crystal & system & functional & remark & result \\
\hline
gas-phase reaction WOBr4 + SiH4 → W(O)HBr3 + SiH3Br & - & ωB97M(2)//PBE0-D3(BJ) & not checked against measurements & ΔH_298K for the reaction -7.0 kJ/mol \\
gas-phase reaction CH3CH2CHCH2 → CH2CHCH2 + CH3 & - & ωB97M(2)//PBE0-D3(BJ) & - & ΔH_298K of reaction 320.1 kJ/mol \\
gas-phase reaction CH3N(CH3)CH2C(CH3)O → CH3N(CH2)CH3 + CH3CO & - & r2SCAN-D4//PBE0-D3(BJ) & not checked against measurements & ΔH_298K of reaction 282.2 kJ/mol \\
gas-phase reaction Al(CH3)I2 → Al(CH3)I + I & - & optB88-vdW//PBE0-D3(BJ) & not checked against measurements & ΔH_298K of reaction 319.7 kJ/mol \\
the gas-phase insertion SiH3N(CH3)2 + SiH2 → CH3N(CH3)SiH2SiH3 & - & PW6B95-D3(BJ)//ωB97X-D3(BJ) & - & 298 K reaction enthalpy -229.2 kJ/mol \\
the gas-phase reaction SbH2(NMe2) → SbH + HNMe2 & - & ωB97M-V//PBE0-D3(BJ) & not checked against measurements & ΔH_298K for the reaction 71.3 kJ/mol; ΔG$_{rxn}$ at 298 K and 1 bar 30 kJ/mol; ΔG$_{rxn}$ at 500 K and 1 bar 2 kJ/mol; ΔG$_{rxn}$ at 700 K and 1 bar -25 kJ/mol \\
gas-phase reaction Ir(C5Me5)(cod) + H2 → IrH(cod) + C5Me5H & cod: 1,5-cyclooctadiene & ωB97M(2)//PBE0-D3(BJ) & not checked against measurements & ΔH_298K for the reaction 287.8 kJ/mol \\
the gas-phase reaction Al(iBu)3 + HF → Al(iBu)2F + isobutane & - & ωB97M(2)//PBE0-D3(BJ) & - & ΔH_298K for the reaction -196.6 kJ/mol \\
gas-phase reaction SiCl3N(CH3)2 → SiCl3NCH3 + CH3 & - & r2SCAN-D4//PBE0-D3(BJ) & - & ΔH_298K of reaction 325.7 kJ/mol \\
the gas-phase reaction MoOCl3 → MoCl3 + O & - & ωB97M-V//PBE0-D3(BJ) & not checked against measurements & ΔH_298K of reaction 565.7 kJ/mol \\
the gas-phase protolysis IrCp(CO)2 + HCl → IrCl(CO)2 + CpH & - & PBE0-D3(BJ)//ωB97X-D3(BJ) & the same calculation in ωB97M-V missed its lab check on transition metals' reaction enthalpies & 298 K reaction enthalpy 96.7 kJ/mol \\
vapor-phase conversion of HfI$_4$ and BH$_3$ into HfHI$_3$ and BH$_2$I by exchange of ligands & - & ωB97M-V//ωB97X-D3(BJ) & not checked against measurements & 298 K reaction enthalpy 111.9 kJ/mol; free enthalpy of reaction Δ$_r$G at 100 °C and 1 bar 97.2 kJ/mol; free enthalpy of reaction Δ$_r$G at 200 °C and 1 bar 92.6 kJ/mol; free enthalpy of reaction Δ$_r$G at 300 °C and 1 bar 87.7 kJ/mol; free enthalpy of reaction Δ$_r$G at 400 °C and 1 bar 82.7 kJ/mol \\